DFT results

1. CsLiTeBr<sub>5</sub>Cl in #1: r²SCAN static k value 9
2. Sr<sub>2</sub>Ag<sub>2</sub>AsPO<sub>8</sub> in #38, under uniaxial strain of +2% in the [010] direction, other dimensions fixed: GGA-PBEsol static k value 11
3. ordered Cs<sub>0.5</sub>Rb<sub>0.5</sub>LiHgTe<sub>2</sub> in #35: r²SCAN static k value 10
4. K<sub>3</sub>TaS<sub>4</sub> in #217: GGA-PBEsol static k value 10
5. ordered Ba<sub>0.5</sub>Sr<sub>0.5</sub>CuSF in #99, +1.2% shear deformation between [110] and [001]: GGA-PBEsol static k value 13
6. Sr6Te3S2Se in C2: r²SCAN static k value 12
7. KNa<sub>2</sub>ZnH<sub>5</sub> in #71, (001) biaxial strain, ε = -1%: GGA-PBEsol static k value 14
8. M'-type YTaO<sub>4</sub>: GGA-PBEsol static k value 16